Computed values

[r²SCAN+rVV10] Bi4MnSe7 (C2/m): density = 7.28 g cm⁻³, formation energy with respect to competing phases = 10 meV atom⁻¹, E_coh per atom = 3.22 eV atom⁻¹
[r²SCAN+D4] PtBrCl (Cm): density = 6.76 g cm⁻³
[r2SCAN] K2Ba4W2O11 (P1): density = 5.90 g cm⁻³, E_coh per atom = 5.70 eV atom⁻¹
[r²SCAN+U] Ag3FeSc3RhO9 (P3m1): density = 5.76 g cm⁻³, formation energy with respect to competing phases = 26 meV atom⁻¹
[r²SCAN+U+rVV10] SrCoCl4 (I41/a): density = 3.20 g cm⁻³, formation energy with respect to competing phases = 24 meV atom⁻¹
[r2SCAN] LiMgAlH6 (P2): density = 1.32 g cm⁻³, E_coh per atom = 2.57 eV atom⁻¹
[r²SCAN+rVV10] KTaS3 (Cmc21): density = 3.93 g cm⁻³, E_coh per atom = 4.99 eV atom⁻¹
[r²SCAN+rVV10] CrO(OH) (P213): density = 4.77 g cm⁻³, formation energy with respect to competing phases = 89 meV atom⁻¹, E_coh per atom = 4.84 eV atom⁻¹ [measured: CrO(OH) (bracewellite, Pnma): density = 4.47 g/cm³ (single crystal)]
[r²SCAN+U] Co3(BO3)2 (Pnnm): density = 4.67 g cm⁻³, formation energy with respect to competing phases = 10 meV atom⁻¹
[r2SCAN] Pd2ZnAl (P4/mmm): density = 9.01 g cm⁻³, formation energy with respect to competing phases = 7 meV atom⁻¹, E_coh per atom = 4.07 eV atom⁻¹, DOS at EF = 0.34 per eV per atom
[PBE] AgPS3 (C2/m): density = 3.07 g cm⁻³, formation energy with respect to competing phases = 15 meV atom⁻¹, E_coh per atom = 3.21 eV atom⁻¹
[rev-vdW-DF2] Ca2ThBr6 (P3m1): density = 4.67 g cm⁻³, formation energy with respect to competing phases = 46 meV atom⁻¹